DFT results

ScNi3Be2 (space group P6/mmm) by r2SCAN meta-GGA → shear modulus μ 97 GPa, Young's modulus 241 GPa